Calculated properties

Q: What does r2SCAN+U give for CrP₂O₇ [P2₁/c, monoclinic]?
A: The electrons per atom (filled shells, Cr 3d) is 3.9, the band centre from the valence band top (filled shells, Cr 3d) is -3.23 eV, the electrons per atom (filled shells, P 3p) is 1.1, the band centre from the valence band top (filled shells, P 3p) is -5.65 eV, the electrons per atom (filled shells, O 2p) is 5.0 and the band centre from the valence band top (filled shells, O 2p) is -3.31 eV.

Q: What does r2SCAN+rVV10 shifted to the HSE06 gap give for PbBiS2F [P4/nmm]?
A: The refractive index at 589 nm (across c) is 5.11 and the refractive index at 589 nm (along c) is 3.34.

Q: What does r2SCAN give for Fe₂CoRh₆ [Fmmm, orthorhombic]?
A: The energy of formation is -0.04 eV per atom.

Q: What does r2SCAN give for Zr₃Se [P4₂/n, tetragonal]?
A: The states at the Fermi level is 0.66 per eV per atom.